First-principles data

Compound & System & Functional & Remark & Result \\
\hline
gas-phase dissociative ionization e⁻ + hfac → CF3CCHC(O)CF3⁺ (rearranged) + O + 2 e⁻ & parent molecule: the neutral radical of the hexafluoroacetylacetonato ligand & ωB97M-V//ωB97X-D3(BJ) & not checked against measurements & minimum energy thermochemically required for the reaction at 0 K 13.78 eV \\
bare GaN(10-10) & surface Ga atom (bonded to 3 N, and to Br of the adsorbate; 0.1 Å above the adsorbate-free surface's top heavy atom) beside reacted HBr (split into Br (on Ga) and H (on N)), coverage 1.01 per nm² & PBEsol ΔSCF on r²SCAN+rVV10 geometries & its lab check passed, but had no case like this; its calibration, in a metal, may not carry over; other products may be lower & BE(Ga 2p3/2) relative to E$_{vac}$ of the surface prior to adsorption (single-line experimental calibration) 1122.04 eV \\
Fd-3m Ge_(1−x)Sn_x with x = 1.56% (6.8×10²⁰ substitutional Sn atoms per cm³) & periodic charge-neutral doping, pristine r2SCAN lattice constants, SOC not included, using the L-valley conduction band edge & TASK on r²SCAN geometries & not checked against measurements; the band edge that is followed isn't the host's outermost in this method & calculated undoped host band gap 0.785 eV \\
isolated C⁰–K⁰ atom pair & lowest electronic state found, relative to the separated-atom limit & scalar-relativistic Hartree-Fock & not checked against measurements & E$_{int}$ at R = 0.8 Å 76.53 eV; E$_{int}$ at R = 0.9 Å 46.79 eV; E$_{int}$ at R = 1 Å 29.53 eV; E$_{int}$ at R = 1.1 Å 19.52 eV; E$_{int}$ at R = 1.2 Å 13.63 eV; E$_{int}$ at R = 1.3 Å 10.04 eV \\
Et2S adsorbed on bare Cu(111) & molecular adsorption, coverage 1.14 nm⁻² & r²SCAN+rVV10 & - & surface deformation energy 0.09 eV; adsorbate preparation energy 0.05 eV; E$_{int}$ between the deformed adsorbate and surface -1.41 eV; dispersion component of the adsorption energy from the nonlocal correlation functional -0.50 eV \\
InGaZnO$_{4}$ (amorphous, low density, 5.53 g/cm³) & O atom (bonded to 1 In, 1 Ga and 2 Zn; 3.47 Å from the defect) at interstitial H (charge +1; as a hydroxyl; nearest metals Zn at 2.4 Å, Zn at 2.5 Å, Zn at 2.7 Å, In at 3.1 Å and Ga at 3.4 Å) & r2SCAN & not checked against measurements; a learned potential made the glass; includes a lasting rearrangement of the glass; without the cell's charged background, about 0.2 eV higher per unit of positive charge; with the core hole its sign may differ & initial-state O 1s core-level binding energy shift relative to the O average in the defect-free film 0.36 eV; ΔE$_{B}$(O 1s, initial state) with respect to the same site in the defect-free cell 0.09 eV \\
a-In–Ga–Zn–O with cation ratio In:Ga:Zn = 1:3:2 & O atom (bonded to 1 In, 2 Ga and 1 Zn; to 1 In, 1 Ga and 2 Zn without the defect; 3.84 Å from the defect) at interstitial H (charge -1; as H on metal; nearest metals Ga at 1.6 Å, Ga at 2.4 Å, Zn at 2.4 Å, Ga at 2.8 Å and Zn at 2.9 Å) & HSE06 on r²SCAN geometries & such values missed their lab check; a learned potential made the glass; usually not the lowest form at this charge; includes a lasting rearrangement of the glass & ¹⁷O quadrupolar coupling constant C_Q -1.84 MHz \\
a-In–Ga–Zn–O with cation ratio In:Ga:Zn = 1:1:2 & O atom (bonded to 1 In, 1 Ga and 2 Zn; 2.29 Å from the defect) at interstitial H (charge -1; as H on metal; nearest metals Ga at 1.6 Å, Zn at 2.1 Å, Ga at 2.6 Å, Zn at 2.7 Å and Ga at 3.1 Å) & LAK on r²SCAN geometries & such values missed their lab check; a learned potential made the glass; usually not the lowest form at this charge & ¹⁷O quadrupolar coupling constant C_Q 1.66 MHz \\